N on O's site in amorphous InGaZnO4, at an O site originally bonded to Ga at 1.89 Å, Zn at 2.07 Å, In at 2.13 Å, Zn at 2.15 Å | HSE (remark: a learned potential made the glass; not checked against measurements, and a related check on crystals missed; one site in one model) | O vacancy filling energy relative to ½N2 (q = 0 empty, q = -1 filled, E_F at the CBM, negative if exothermic): 0.69 eV | O vacancy filling energy relative to ½N2 (q = +2 empty, q = -1 filled, E_F at the CBM, negative if exothermic): 1.12 eV